Formula; Symmetry; System; Functional; Result
Ga₄NP₂As; Pmm2, no. 25; constrained to the Al₄NP₂As lattice; r²SCAN; "mean distance to the nearest neighbour 2.236 Å; mean distance from the Ga site to its first shell of neighbours 2.249 Å"
MgLiP; F-43m, no. 216; constrained to the LiMgAs lattice; r²SCAN; "mean distance to the nearest neighbour 2.666 Å; mean distance from the P site to its 8 nearest neighbours 2.666 Å"